First-principles data

compound, system, method, remark, "ΔETS relative to a lone neutral dangling bond, H₂ gas and a hole at Ev of Si [eV]", "energy of the reaction end point, taking the isolated charge-neutral dangling bond plus H₂(g) plus a hole at the silicon VBM as zero [eV]"
"dangling bond on a silicon atom with two Si and one O nearest neighbors, in the vicinity of the HfSiO₄/Si(001) interface", "0.7 Å into the Si from interface 1, the upper (001) face of Si against HfSiO4, total charge +1, reaction: Si-H + H in a bond of the channel → bare Si + H2", HISS, one path at one site in one model; the same calculation in HSE06 missed its lab check, 0.31, -0.44